DFT results

AlCa4FO19Si4Ti3 (P-1) by r2SCAN => E_above_hull 3 meV atom⁻¹, cohesive energy (E_coh) 6.46 eV atom⁻¹, theoretical density 3.51 g/cm³